DFT results

formula	space group	case	functional	remark	result
CaRh2GaSi	I4mm	(1 0 0) facet, 8.2 Å thick film	HSE06 hybrid DFT	doubtful: it includes the strain energy of another functional's geometry	surface energy 1.7 J/m²
fluorite-type AuGa2	-	-	DFT-LDA	-	density of states within about 0.2 eV of the Fermi level 0.315 states/eV per atom; mean Fermi velocity 11.18 10⁵ m/s